Within MACE-MPA-0 (machine-learned potential), a Ni substitutional on Ti in α-AuTi (1 in every 16 substituted) is found to have a substitution energy E_sub of 1.11 eV.
Within DFT (LDA), Br substituting for Cl (site 4 of 4) in W2NCl8 (space group P-1) (1 in 24) (remark: doubtful: it includes the strain energy of another functional's geometry) is found to have a substitution energy E_sub of 0.35 eV.
Within SevenNet-0 (machine-learned potential), O substituting for N (site 2 of 4) in Hf2Ti3CN4 (space group I4mm) (1 in 20) is found to have a substitution energy E_sub of -1.42 eV.
Within DFT-r2SCAN, a Fe substitutional on Ru in tetragonal Ga5RuY (space group P4/mmm) (1 in every 4 substituted) is found to have a substitution energy E_sub of 1.24 eV.